Simulation summary

We ran DFT (PBEsol) on the (001) surface of Y3Se2S2 (space group C2/m) (20.4 Å film) and found that its average DOS within approximately ±0.2 eV of the Fermi level is 0.266 states/eV per atom.